[DFT-PBEsol] MgCd2ZnS4 (Cm), (010) surface, 6.0 Å film: ionisation energy = 6.18 eV
[WC] chalcopyrite CuGaSe2, (110) surface, 7.9 Å thin film: ionisation energy = 5.18 eV
[DFT-PBE] As2 Ga3 Sb1 (#44), (010) surface, 6.3 Å thin film: ionisation energy = 4.59 eV
[HSE06@PBE] S1 Se1 W1 (#164), ultrathin sheet, 3-layer (remark: doubtful): ionisation energy = 5.38 eV
[DFT-PBE] C1 Ge3 (#160), (11-20) surface, 3.6 Å thin film: ionisation energy = 4.62 eV
[PBE+D4] Sb2 Se1 Te2 (#160), ultrathin sheet, 3-layer (remark: doubtful): ionisation energy = 5.09 eV
[DFT-PBEsol] Al2 C1 S1 (#160), (11-20) surface, 6.9 Å thin film: ionisation energy = 4.90 eV
[HSE06@PBE] stishovite (SiO2) (P42/mnm), (100) surface, 10.5 Å film: ionisation energy = 10.00 eV [experimental value: SiO2 (amorphous): ionisation energy = 9.4 eV]
[vdW-DF-cx] As1 Ga3 N1 P1 (#8), (010) surface, 3.7 Å thin film: ionisation energy = 5.53 eV
[DFT-PBEsol] rock-salt RbH (Fm-3m), (110) surface, 12.6 Å film: ionisation energy = 3.16 eV
[DFT-r2SCAN] Mg3Zn2O5 (C2/m), (100) surface, 12.9 Å film: ionisation energy = 5.03 eV
[DFT-PBE] Ga1 In2 O6 Sc1 (#187), (11-20) surface, 3.4 Å thin film: ionisation energy = 6.28 eV